DFT results

Task: estimate the HISS result for lanthanum on the zirconium site (6-fold site) in hexagonal ZrO (P6̄2m, no. 189) (on 1 of 18 sublattice sites).
Answer: DOS within ~0.4 eV of E_F 0.142 states/eV per atom

Task: estimate the WC result for ZnMg₂O₃(010) (Cmmm, no. 65) (12.7-Å-thick slab) (remark: doubtful: it includes the strain energy of another functional's geometry).
Answer: γ_surf 1.0 J/m^2

Q: What does WC give for CaBa₃S₄ (Cmmm, no. 65)?
A: The hole conductivity effective mass (directional harmonic mean) is 0.541 m₀.

Task: estimate the DFT (LDA) result for tin on the scandium site (site 2 of 3) in InSc₃N₄ (Pmmn, no. 59) (on 1 of 12 sublattice sites) (remark: doubtful: it includes the strain energy of another functional's geometry).
Answer: energy of substitution 4.8 eV

Q: What does DFT (r2SCAN) give for Zn₂HgTe₃(100) (I4̄m2, no. 119) (8.8-Å-thick slab)?
A: The VBM depth below vacuum is 5.3 eV.

Task: estimate the hybrid DFT (HSE06) result for the (11-20) surface of InSbSnS (R3m) (4.8 Å film) (remark: doubtful: it includes the strain energy of another functional's geometry).
Answer: γ_surf 0.3 J/m^2

Q: What does optPBE-vdW give for Ag₉Mg₂Sr (R3̄m, no. 166)?
A: The DOS within ~0.4 eV of E_F is 0.332 states/eV per atom.

Task: estimate the DFT (r2SCAN) result for Ni₃Co₃Fe(0001) (P6₃/m, no. 176) (10.0-Å-thick slab).
Answer: work function φ 5.0 eV

Task: estimate the HSE12s result for gadolinium on the lanthanum site in ZnIrYLa (F4̄3m, no. 216) (on 1 of 8 sublattice sites).
Answer: DOS within ~0.4 eV of E_F 0.456 states/eV per atom, spin polarisation of the electronic states near the Fermi level -0.15 %, total spin magnetic moment of the cell 7.171 μB and largest atomic spin magnetic moment 7.147 μB

Task: estimate the hybrid DFT (HSE06) result for YLa₂Mg₅(110) (I4/mmm, no. 139) (12.9-Å-thick slab).
Answer: calculated VBM–CBM gap 0.0 eV

Q: What does DFT (r2SCAN) give for Hf₃Sc₂N₄(101̄0) (P3̄m1, no. 164) (11.0-Å-thick slab)?
A: The average nearest-neighbor distance ⟨d_NN⟩ is 2.161 Å, the film thickness t from the outermost nuclear positions is 9.854 Å and the shortest interatomic distance d_min is 2.004 Å.

Q: What does DFT (r2SCAN) give for S substituting for Cl in Cu2Te2O5Cl2 (P-4) (1 in 8) (remark: not the ground state)?
A: The total spin magnetic moment of the cell is 7 μB and the largest atomic spin magnetic moment is 0.661 μB.

Q: What does PET-OMAD-S (machine-learned potential) give for silicon on the gallium site (site 6 of 6) in Ga₃PAsSb (Pm, no. 6) (on 1 of 12 sublattice sites)?
A: The energy of substitution is 0.8 eV.

Q: What does DFT (r2SCAN) give for a neutral Al vacancy in YCuAl2 (C2/m) (36-atom cell, from the pure elements)?
A: The formation energy is 2.1 eV.

Q: What does N12-SX give for cobalt on the silicon site (site 3 of 4) in SiGe (R3, no. 146) (on 1 of 24 sublattice sites)?
A: The total spin magnetic moment of the cell is 1 μB and the largest atomic spin magnetic moment is 1.377 μB.

Task: estimate the DFT (r2SCAN) result for manganese on the iron site in Co₅Fe (P6̄2m, no. 189) (on 1 of 6 sublattice sites).
Answer: energy of substitution 0.2 eV